H/Si(111) at a coverage of one H on every top-layer Si atom, etch step (*Si)GeHF2 + HF(g) + H2O(g) → *SiH + GeHF3(g) + H2O(g) (HF breaking the last Ge-Si back bond, with H2O as the proton's relay), 1.15 nm² surface cell by transition-state theory on HSE06-D3(BJ)//r2SCAN+rVV10 with a ωB97M-V cluster correction (remark: r2SCAN+rVV10 missed its lab check on barriers) => log10 of the rate constant of crossing the barrier in s⁻¹ (from the adsorbed state, 25 °C) -22.0, log10 of the rate constant of crossing the barrier in s⁻¹ (from the adsorbed state, 250 °C) -7.8, log10 of the rate constant of crossing the barrier in s⁻¹ (from the adsorbed state, 600 °C) -0.2
silanol-terminated SiO2(101) in the α-cristobalite structure, α_OH = 4.9 OH/nm² (single silanols only), reaction O-InMe2* + H2O + H2O → O-InMe(OH)* + CH4 + H2O (co-reactant's ligand exchange; following O-H* + InMe3 → O-InMe2* + CH4; the grafted In is bonded to one O and one OH of the surface), 1.63 nm² surface cell by transition-state theory on r2SCAN+rVV10 (remark: this method missed its lab check on barriers) => log10 of the rate constant of crossing the barrier in s⁻¹ (from the adsorbed state, 100 °C) -0.9, log10 of the rate constant of crossing the barrier in s⁻¹ (from the adsorbed state, 200 °C) 2.0, log10 of the rate constant of crossing the barrier in s⁻¹ (from the adsorbed state, 300 °C) 3.9, log10 of the rate constant of crossing the barrier in s⁻¹ (from the adsorbed state, 400 °C) 5.3